Computed values

- a free-standing (100) film of 6 cation layers cut from polar orthorhombic (Pca21) Hf0.5Zr0.5O2, polar axis c, Hf and Zr in alternate planes, 1×2 cell, bare, doped with 1 Ca for Hf and 1 O vacancy per 51 Å² cell, dopants in the second cation layer at the face with the lower vacuum level before doping: r2SCAN+rVV10 (remark: this method missed its lab check; includes a move of the O vacancy to the surface; the doped film is only metastable with the dopants in the middle; includes a rearrangement of a face with the dopants in the middle) E_seg of Ca from mid-film, negative = favorable -0.638 eV per Ca